At the PBEsol+U level, SrMnF6 (R-3m) (remark: doubtful) shows a conduction-band effective mass of 1.91 m0. According to DFT-PBEsol, AsHLi₂Sr (Cmcm) has a lowest ω_opt(Γ) (< 0 if imaginary) of 61.44 1/cm. According to DFT-PBEsol, a neutral Cu vacancy (site 2 of 2) in AuCu6Ga (P-6m2) (24-atom cell, from the pure elements) has a ΔEf of 0.94 eV. At the DFT (r2SCAN) level, a Mo-on-Ta substitution (Mo_Ta) in IrSiTa (Pnma) (1 in every 8 substituted) shows an energy of substitution of 0.99 eV. According to rVV10, a sheet of V3S2 (I4/mmm) (1 layer) has a work function φ of 4.51 eV. At the MS-B86bl level, a neutral La monovacancy (V_La) in HfLaP₂ (R-3m) (periodic cell with 28 atoms) shows a density of states within about 0.4 eV of the Fermi energy of 0.293 states/eV per atom. At the DFT-PBEsol level, a neutral O interstitial in Ti5Al2C2N (R-3m) (40-atom cell, from the pure elements) shows a ΔEf of -3.76 eV. According to r2SCAN+rVV10, the (110) face of NiPt₃ (Pmmm) (8.8 Å thin film) has a density of states within about 0.2 eV of the Fermi energy of 0.972 states/eV per atom, a DOS spin polarization near EF of -30.61 % and a highest spin moment of any atom of 1.161 μ_B. According to DFT (r2SCAN), CoPt₆Sn (P4/mmm) has a cell length a of 3.950 Å and a unit-cell parameter c of 7.914 Å. At the DFT-PBEsol level, BrF₂Rb (R-3m) shows a cell volume per atom of 27.0 Å3/atom. At the DFT-PBEsol level, a neutral Hf-on-Ta antisite in HfZr2TaN4 (P-6m2) (32-atom cell, from the pure elements) shows a ΔEf of -1.29 eV. According to GAM, Co₂Cu₃Pt₄ (C2/m) (remark: doubtful: it includes the strain energy of another functional's geometry) has a ΔEf of -0.04 eV per atom. According to DFT (r2SCAN), the (10-10) face of BaRh₂Sb (R-3m) (6.5 Å thin film) has a surface formation energy of 1.23 J/m². According to hybrid DFT (HSE06), the (101) face of PtRh₂Sc₃ (P4/mmm) (9.1 Å thin film) (remark: doubtful: it includes the strain energy of another functional's geometry) has a surface formation energy of 1.89 J/m². At the DFT-PBEsol level, a neutral Te-on-Ge antisite in CoGeTe (Pbca) (24-atom cell, from the pure elements) (remark: doubtful) shows a ΔEf of 0.96 eV. At the MACE-MPA-0 (machine-learned potential) level, the (11-20) surface of MgYRh4Sb2 (R-3m) (6.7 Å film) shows a surface formation energy of 1.07 J/m². According to HSE12s+SOC, the (110) face of fluorite-type PtSn₂ (4.6 Å thin film) (remark: doubtful: it includes the strain energy of another functional's geometry) has a surface formation energy of 0.80 J/m². According to hybrid DFT (HSE06), Be substituting for Si in SiO2 (P6322) (1 in 12) (remark: doubtful: the cell's symmetry or starting geometry may have kept it from a lower structure) has a ⟨d⟩ from the doped site to its 4 NNs of 1.586 Å. At the HLE16 level, the (11-20) face of Cl₂FrK (R-3m) (11.7 Å thin film) shows a computed bandgap of 5.31 eV. At the DFT-PBEsol level, CHf₄O₂Zr₂ (C2/m) shows a longitudinal acoustic velocity (polycrystalline average) of 5.019 km/s, a shear sound speed (polycrystalline) of 2.647 km/s and a θD from the mean sound velocity of 353.9 K. At the DFT (r2SCAN) level, TiGe (Cmcm) shows a ΔEf of -0.63 eV per atom. At the DFT-PBEsol level, YbZnPb (P63mc) shows a cell volume per atom of 23.3 Å3/atom. At the DFT-PBEsol level, FeKS₃ (R-3m) shows a cell volume per atom of 20.8 Å3/atom. According to MS1, a Si-on-Ge substitution (Si_Ge) in GeLa₂Ni₄P₃ (P-4m2) (1 in every 4 substituted) has a density of states within about 0.4 eV of the Fermi energy of 0.504 states/eV per atom.